1. cubic Ag7 Pb1 (Fm-3m, #225): hybrid DFT (HSE06) incompressibility 76 GPa